First-principles data

CH3CH2CC on Co/Si-terminated CoSi2(110) by r2SCAN+rVV10//rev-vdW-DF2 (remark: the same calculation in rev-vdW-DF2 missed its lab check) → E_f (vs. CH4(g), H2(g)) 4.36 eV
V_O near the Si2N2O/Si(001) interface, 2.3 Å into the amorphous Si2N2O from interface 2, site bonded to 2 Si, EF at the VBM of Si, vs. O2 molecules by HSE (remark: one site in one model; not checked against measurements) → formation energy (q = 0) 5.25 eV
interstitial F in amorphous In-Zn oxide (In:Zn = 1:5), at a site where it rests at charge -1 as a fluoride ion, with F bonded to Zn at 2.04 Å, Zn at 2.16 Å, Zn at 2.33 Å, Fermi level at the conduction band minimum, against ½F2 by DD-PBE0 (remark: a learned potential made the glass; not checked against measurements; one site in one model) → defect formation energy, q = -1 -3.28 eV
interstitial F in amorphous Ga-Zn oxide (Ga:Zn = 1:5), at a site where it rests at charge -1 as a fluoride ion, with F bonded to Zn at 1.98 Å, Zn at 2.08 Å, Fermi level at the conduction band minimum, against ½F2 by HSE (remark: a learned potential made the glass; not checked against measurements; one site in one model) → defect formation energy, q = -1 -3.08 eV
Si vacancy near the SiO2/4H-SiC(0001) and (000-1) interfaces, 0.7 Å into the 4H-SiC from interface 1, the Si face, (0001), of 4H-SiC against SiO2, at a site bonded to 3 C + 1 O, Fermi level at the VBM of 4H-SiC, against Si by HSE (remark: one site in one model; includes a wider rearrangement of the stack; its rebonding leaves an atom further out short of a bond; a broken-symmetry spin state; not checked against measurements) → formation energy (q = -1) 9.64 eV
ring-C6 adsorbed on Ru/Si-terminated CsCl-type RuSi(110), ring-C6: a ring of bare carbon atoms by r2SCAN+rVV10//rev-vdW-DF2 (remark: the same calculation in rev-vdW-DF2 missed its lab check; the surface itself rearranges) → E_f (vs. CH4(g), H2(g)) 12.86 eV
CH3C(C)NCHCHN on Al/Ni-terminated NiAl(110) by rev-vdW-DF2 (remark: this method missed its lab check) → E_f [CH4(g)/NH3(g)/H2(g) reference] 6.15 eV
amorphous indium gallium oxide (In:Ga = 1:5 in atomic ratio) with interstitial oxygen, at a site where it rests at charge 0 as a peroxide ion, with O bonded to Ga at 1.88 Å, In at 2.13 Å, and O bonded to Ga at 1.86 Å, Fermi level at the conduction band minimum, against ½O2 by HISS (remark: a learned potential made the glass; not checked against measurements, and a related check on crystals missed; one site in one model; includes a lasting rearrangement of the glass) → defect formation energy, q = -2 -2.45 eV
Mo/MoSi2(112) (tetragonal, Si termination, O precoverage 14.5 nm⁻²), A = 1.24 nm² by r2SCAN+rVV10//rev-vdW-DF2 (remark: the same calculation in rev-vdW-DF2 missed its lab check on clean surfaces; the surface itself rearranges; the layer rearranges into a higher form than its reference, and a lower one may exist; the layer has a lower arrangement that the search missed; may include a further rebuilding of the surface) → formation energy, Mo(s) reference 0.34 eV, ΔE_ads relative to the clean surface (positive = weaker adsorption) -0.30 eV
cyclo[C(CH2CH3)CH2CH2CH2CH2CH2] adsorbed on Mo(110) by optB88-vdW//rev-vdW-DF2 (remark: the same calculation in rev-vdW-DF2 missed its lab check) → E_f (vs. CH4(g), H2(g)) 4.85 eV
adsorption system BHOC(CF3)(CHC(CF3)(O)) on ruthenium (0001) by optB88-vdW//rev-vdW-DF2 (remark: the same calculation in rev-vdW-DF2 missed its lab check; some starts fell apart, so it may be short-lived) → ΔEf (references: BH3(g), H2O(g), CH4(g), HF(g), H2(g)) 5.25 eV
N on O's site in amorphous Ga-Zn oxide (Ga:Zn = 1:1), at an O site originally bonded to Ga at 1.79 Å, Zn at 1.90 Å, Zn at 1.95 Å, Fermi level at the conduction band minimum, against ½N2 and ½O2 by HSE (remark: a learned potential made the glass; not checked against measurements, and a related check on crystals missed; one site in one model; includes a lasting rearrangement of the glass) → defect formation energy, q = +1 5.88 eV
interstitial H near the interface of Si3N4 on the polar faces of Al0.25Ga0.75N, 1.2 Å into the Al0.25Ga0.75N from interface 1, the metal face, (0001), of Al0.25Ga0.75N against Si3N4, bonded to 1 N at charge +1, bonded to 2 Al + 1 Ga at charge -1, Fermi level at the VBM of Al0.25Ga0.75N, against H2 molecules by HISS (remark: one site in one model; its depth differs with its charge; not checked against measurements) → formation energy (q = -1) 5.56 eV
Ni(111) with adsorbed CHCHCCHCHC by optB88-vdW//rev-vdW-DF2 (remark: the same calculation in rev-vdW-DF2 missed its lab check) → E_f (vs. CH4(g), H2(g)) 6.71 eV
acac adsorbed on Rh(211), acac: acetylacetonate by r2SCAN+rVV10//rev-vdW-DF2 (remark: the same calculation in rev-vdW-DF2 missed its lab check; the slab's lower magnetic state isn't used) → E_f [CH4(g)/H2O(g)/H2(g) reference] 3.93 eV
one added water molecule (whole or as two hydroxyls) in amorphous In-Ga-Zn oxide (In:Ga:Zn = 1:2:1), mean over sites beside voids, Fermi level at the conduction band minimum, against water vapour by r²SCAN (remark: a learned potential made the glass; not checked against measurements, and a related check on crystals missed; without dispersion) → formation energy (charge 0, as two hydroxyls) -1.27 eV, formation energy (charge 0, as a whole molecule) -0.73 eV
SiF on the Si-terminated (111) surface of NiSi2 by optB88-vdW//rev-vdW-DF2 (remark: the same calculation in rev-vdW-DF2 missed its lab check) → E_f [HF(g)/SiH4(g)/H2(g) reference] -1.04 eV
cyclo[CH2CHCHCHCHCH] adsorbed on Si-terminated C54-TiSi2(111) by RPBE//rev-vdW-DF2 (remark: the same calculation in rev-vdW-DF2 missed its lab check) → E_f (vs. CH4(g), H2(g)) 7.88 eV
interstitial Cl in amorphous In-Ga oxide (In:Ga = 2:1), mean over sites, Fermi level at the conduction band minimum, against ½Cl2 by r²SCAN (remark: a learned potential made the glass; not checked against measurements) → defect formation energy, q = -1 -0.34 eV
O at an interstitial site in a-InGaZnO4, at a site where it rests at charge 0 as a peroxide ion, with O bonded to Ga at 2.04 Å, Zn at 2.16 Å, In at 2.27 Å, and O bonded to Ga at 2.06 Å, Ga at 2.15 Å, In at 2.42 Å, Fermi level at the conduction band minimum, against ½O2 by HSE (remark: a learned potential made the glass; not checked against measurements, and a related check on crystals missed; a single hole may be bound too weakly; one site in one model) → defect formation energy, q = -1 0.28 eV
amorphous gallium zinc oxide (Ga:Zn = 1:2 in atomic ratio) with interstitial oxygen, at a site where it rests at charge 0 as a peroxide ion, with O bonded to Zn at 1.97 Å, Zn at 2.04 Å, Zn at 2.20 Å, and O bonded to Zn at 2.01 Å, Ga at 2.20 Å, Zn at 2.50 Å, Fermi level at the conduction band minimum, against ½O2 by HSE06 (relaxed in HSE06) (remark: a learned potential made the glass; not checked against measurements, and a related check on crystals missed; one site in one model; includes a lasting rearrangement of the glass) → defect formation energy, q = -2 -1.45 eV
F_O defect in a-In-Zn-O (In/Zn = 2/1), relative to half a molecule each of F2 and O2, electron chemical potential at the CBM, O site with original nearest neighbours Zn at 2.07, 2.10 Å and In at 2.17, 2.32 Å by r²SCAN (remark: a learned potential made the glass; not checked against measurements; one site in one model; in a larger cell the conduction band may take its electrons; includes a lasting rearrangement of the glass) → defect formation energy, q = -1 1.45 eV
F on O's site in amorphous In-Ga-Zn oxide (In:Ga:Zn = 2:1:1), at an O site originally bonded to Zn at 1.91 Å, Zn at 1.95 Å, In at 2.18 Å, In at 2.28 Å, Fermi level at the conduction band minimum, against ½F2 and ½O2 by HSE06 (relaxed in HSE06) (remark: a learned potential made the glass; not checked against measurements; one site in one model) → defect formation energy, q = +1 -0.89 eV
CH3CH(CH3)NCCH3 on Ni/Si-terminated NiSi(111) by optB88-vdW//rev-vdW-DF2 (remark: the same calculation in rev-vdW-DF2 missed its lab check) → E_f [CH4(g)/NH3(g)/H2(g) reference] 2.74 eV
SiF2CH3 adspecies on the Si-terminated (011) surface of IrSi (cell axes b < a < c) by rev-vdW-DF2 (remark: this method missed its lab check; some starts fell apart, so it may be short-lived) → energy of formation from CH4(g), SiH4(g), HF(g) and H2(g) -3.62 eV
Mo((CH3)3CN)2(N(CH3)2)2(NH2) adsorbed on Mo/N-terminated β-Mo2N(001) by optB88-vdW//rev-vdW-DF2 (remark: the same calculation in rev-vdW-DF2 missed its lab check) → ΔEf [Mo(s), CH4(g), NH3(g), H2(g) reference] 4.64 eV
F on O's site in amorphous In-Ga oxide (In:Ga = 3:1), at an O site originally bonded to In at 2.06 Å, In at 2.07 Å, In at 2.10 Å, Fermi level at the conduction band minimum, against ½F2 and ½O2 by HSE06 (relaxed in HSE06) (remark: a learned potential made the glass; not checked against measurements; one site in one model) → defect formation energy, q = +1 -1.48 eV, defect formation energy, q = -1 0.47 eV
adsorbed NH on the Ni-terminated (100) surface of δ-Ni2Si (axis convention b < a < c) by optB88-vdW//rev-vdW-DF2 (remark: the same calculation in rev-vdW-DF2 missed its lab check) → E_f (vs. NH3(g), H2(g)) 0.05 eV
cyclo-C(CH)CHCHCHCH adsorbed on Ir(211) by rev-vdW-DF2 (remark: this method missed its lab check) → E_f (vs. CH4(g), H2(g)) 4.70 eV
CH2 on Co/Si-terminated CoSi(100) by RPBE//rev-vdW-DF2 (remark: the same calculation in rev-vdW-DF2 missed its lab check) → E_f (vs. CH4(g), H2(g)) 1.21 eV
amorphous indium zinc oxide (In:Zn = 1:3 in atomic ratio) with interstitial chlorine, at a site where it rests at charge -1 as a chloride ion, with Cl bonded to Zn at 2.51 Å, Zn at 2.53 Å, In at 2.71 Å, Zn at 2.75 Å, Fermi level at the conduction band minimum, against ½Cl2 by HSE06 (relaxed in HSE06) (remark: a learned potential made the glass; not checked against measurements; one site in one model) → defect formation energy, q = -1 -0.37 eV
H_i point defect near the interface of a-Al2O3 on a-InGaZnO4, on the a-InGaZnO4 side, 1.7 Å from interface 1, bonds: 1 O at charge +1, 2 In at charge -1, Fermi level at the valence band maximum of a-InGaZnO4, chemical potential from H2 molecules by HISS (remark: one site in one model; not checked against measurements) → formation energy (q = +1) -3.85 eV